DFT results

monoclinic HfO2, space group P21/c, with Ca on 6.25% and Nb on 12.5% of cation sites (stress-free, one quasi-random Hf26Nb4Ca2O64 cell) was studied in r²SCAN+rVV10, where its β angle equals 99.2 degrees and its volume/cation equals 34.22 Å3. Within r²SCAN+rVV10, monoclinic (P21/c) Hf0.25Zr0.75O2 with La on 6.25% of the cation sites and compensating vacancies on 1.56% of the O sites (stress-free, one quasi-random Zr23Hf7La2O63 cell) is found to have a β angle of 98.5 degrees and a volume/cation of 35.33 Å3. monoclinic HfO2, space group P21/c, with Al on 3.12% and P on 3.12% of cation sites (stress-free, one quasi-random Hf30AlPO64 cell) was studied in r²SCAN+rVV10, where its β angle equals 98.7 degrees and its volume/cation equals 34.23 Å3. Within r²SCAN+rVV10, monoclinic (P21/c) ZrO2 with Al on 6.25% of the cation sites and compensating vacancies on 1.56% of the O sites, with the dopants filling adjacent cation planes in turn, normal to the polar phase's c axis (stress-free, Zr30Al2O63 cell) is found to have a β angle of 99.5 degrees and a volume/cation of 34.83 Å3.